Calculations on the conversion of [MoO(OH)3(H2O)] to [MoO(C2O4)(OH)(H2O)2] in water with uptake of C2H2O4 and release of H2O (ligand, in any protonation state: oxalate) with LC-ωPBE-D3(BJ)/SMD//B3LYP-D4 with no outer waters (remark: not checked against measurements, and ωB97M-V/SMD's mean absolute error on binding constants is 9.3 log units) yield a log10 of the equilibrium constant at 25 °C of 8.7.

Calculations on the protonolysis reaction SiH2ClOH(g) + H2O(g) → SiH2(OH)2(g) + HCl(g) with CCSD(T)//ωB97X-D3(BJ) yield a reaction enthalpy at 298 K of -8.8 kJ/mol.

With r2SCAN, we obtain for a V_N–2H complex near the Al2O3/Al0.25Ga0.75N(0001) interface (1.5 Å deep in Al0.25Ga0.75N, interface 1, Ga-face (0001) Al0.25Ga0.75N/Al2O3) (remark: one site in one model; the defect moves or rebonds away from this site; its depth differs with its charge; not checked against measurements) a binding energy (positive if bound) relative to 2 free H atoms (Fermi level at mid-gap of Al0.25Ga0.75N) of 3.80 eV.

Calculations on MgZnO2 (Pmc21) with Si replacing 6.25% of the Zn atoms, i.e. 1.3×10²¹ Si atoms per cm³ (ordered alloy phase, periodic dopants in the neutral charge state, undoped r2SCAN lattice vectors, spin-orbit effects omitted) with HSE06 on r2SCAN geometries (remark: not checked against measurements) yield a dopant scattering potential for electrons (rms matrix element times cell volume, between states 0.74 Å⁻¹ apart and 1.26 eV from the band edge) of 49 eV Å³.

Calculations on Ti(N(CH3)2)4 adsorbed on Si-terminated C54-TiSi2(111) precovered with 3.9 N(CH3)2 per nm² (periodic surface cell of 1.82 square nanometres) with rev-vdW-DF2 (remark: this method missed its lab check on clean surfaces; the search may have missed a lower arrangement of the layer; it binds differently on the clean surface) yield a change in adsorption energy from the clean surface (positive if weaker) of 1.26 eV.

Calculations on a Ga atom (neighbours O at 1.86, 1.88, 1.95, 1.97 and 2.12 Å; nearest metal In at 2.97 Å; 2.2 Å from the defect) at an O vacancy (charge +2; the missing O was bonded to 1 In and 2 Ga; nearest metals Ga at 2.1 Å, Ga at 2.2 Å, In at 2.8 Å, In at 3.4 Å and In at 3.5 Å) in amorphous indium gallium zinc oxide with an atomic ratio of In:Ga:Zn = 3:1:1 with HSE06 ΔSCF on r2SCAN geometries (remark: not checked against measurements; a learned potential made the glass; without the cell's charged background, about 0.2 eV higher per unit of positive charge) yield a core-level Ga 2p binding-energy shift (relative to its element's mean in the defect-free film) of 0.10 eV.

With rev-vdW-DF2, we obtain for SiH3CH3 adsorbed on F-precovered (16.3 nm⁻²) Si-terminated NbSi2(10-12) (periodic surface cell of 1.53 square nanometres) (remark: the surface itself rearranges; it may split as it lands; the layer has a lower arrangement that the search missed; may include a further rebuilding of the surface) a net Bader charge on the adsorbate of 0.06 e, a work function change on adsorption of -0.19 eV and a highest harmonic wavenumber of the adsorbate of 3033 cm-1.

Calculations on the etch step *TiF2 + *O + HF(g) + H2O(g) → *TiF2-F + *O-H + H2O(g), where F is shared with Ti (HF splitting its H-F bond over TiF2 and O, with H2O as the proton's relay) on fluorinated anatase TiO2(101), with 5.2 terminal F and 5.2 bridging F per nm² (in-plane supercell area: 1.16 nm2) with ωB97M-V//r2SCAN+rVV10 (remark: not checked against measurements) yield a co-adsorption energy of both molecules before reaction (negative if bound) of -0.72 eV and a reaction energy (from the separated reactants to the separated products) of 0.60 eV.

Calculations on a freestanding (001)-oriented monoclinic Hf0.5Zr0.5O2 (P21/c) thin film with a thickness of 6 cation layers (planes alternating Hf and Zr, 2×1 in-plane supercell, unpassivated, 2 Dy substituting Hf plus 1 O vacancy per 53 Å² surface cell, dopants in the second cation layer from the lower-vacuum-level face of the undoped film) with one-shot HSE06 on r2SCAN+rVV10 orbitals and geometries (remark: the same calculation in r2SCAN+rVV10 missed its lab check) yield a segregation energy from the film's middle (negative if favorable) of -0.149 eV per Dy.

Calculations on the insertion channel of the gas-phase SiF2 + RuCl4 reaction leading to Ru(SiClF2)Cl3 with r2SCAN-D4 on a saddle from the learned potential OrbMol-v2 (remark: not checked against measurements; DFT didn't confirm this saddle; a ground state's spin is unsure) yield a transition-state electronic energy relative to the separated reactants (singlet path) of -17.0 kJ/mol.

Calculations on Be dissolved in MoC [P-6m2] (Δμ_i ≤ 0 and vacancy E_f ≥ 0 as the only bounds on the rich limits, no limits from other compounds) with PBEsol on r2SCAN geometries (remark: the same calculation in r2SCAN missed its lab check) yield an equilibrium activation energy of diffusion by Mo vacancies, from its most stable site (Mo-rich) of 12.34 eV, an equilibrium activation energy of diffusion by C vacancies, from its most stable site (Mo-rich) of 5.87 eV, an equilibrium activation energy of diffusion by Mo vacancies, from its most stable site (C-rich) of 11.44 eV and an equilibrium activation energy of diffusion by C vacancies, from its most stable site (C-rich) of 6.77 eV.

Calculations on the band of the Si-O stretch of O bonded to Hf and Si (mixed with the Si-O stretch of OH bonded to Si; the lower in wavenumber of 2 such; one mode per cell) at the reacting site before the step (O)2Hf(NEtMe)2* + H2O → (O)2Hf(NEtMe)(OH)* + HNEtMe (earlier: Hf(NEtMe)4 binds at O-H and loses NEtMe as HNEtMe, then the grafted group loses NEtMe as HNEtMe to another O-H) on amorphous SiO2 surface model (OH coverage = 4.1 nm⁻²) (slab model with a cell area of 1.5 nm²) with r2SCAN+rVV10 (remark: not checked against measurements; one small patch, and a learned potential made the glass) yield an infrared intensity (per cell, field normal to the surface) of 52 km/mol.

Calculations on the reaction H2* + Cl* → HCl* + H* on Al/Co-terminated CoAl(110) precovered with 7.7 Cl per nm² (0.91 nm² cell) with RPBE//rev-vdW-DF2 (remark: DFT didn't follow the whole path) yield a reverse activation barrier from the separately adsorbed products of 0.93 eV.

With r2SCAN on HSE06 geometries, we obtain for the Se-H pair (Se_As–H_i) in zinc-blende GaAs [F-43m] (charge +1, spin 1/2, about C3v symmetry, nucleus: Ga with 4 As at 2.44 to 2.45 Å, 5.86 Å from the atom with the most spin, mean of 3 alike) (remark: this charge is never the stable one; the isotropic part lacks core polarization; in a test radical the isotropic part was over 25% off the all-electron value) an isotropic ⁶⁹Ga hyperfine coupling a of 30.1 MHz and an axial ⁶⁹Ga hyperfine coupling b (A∥ = a + 2b) of 2.30 MHz.

Calculations on a Ga atom (bonded to 4 O and 1 H; to 5 O without the defect; 1.56 Å from the defect) at an O vacancy holding one H (charge -1; as H on metal; the missing O was bonded to 2 In and 1 Ga; nearest metals Ga at 1.6 Å, In at 1.6 Å, In at 2.8 Å, Ga at 3.2 Å and Zn at 3.5 Å) in amorphous indium gallium zinc oxide with an atomic ratio of In:Ga:Zn = 2:1:2 with r2SCAN (remark: such values missed their lab check; a learned potential made the glass; it may ionize in a larger cell; metals trap two of the electrons, and in HSE06 such forms are almost never as stable as charge +1) yield a quadrupole coupling C_Q of ⁷¹Ga of 14.8 MHz and a field-gradient asymmetry η of 0.56.

With r2SCAN+rVV10 on rev-vdW-DF2 geometries, we obtain for an ordered monolayer of the phosphonic acid C11H26NO3P (R-PO(OH)2 → RPO3H* + ½ H2, R = 11-aminoundecyl) on pristine Ta(110) (remark: this kind of calculation missed its lab check) a packing density with the lowest energy per molecule (out of 3.72, 4.35 and 5.21) of 3.72 molecules/nm².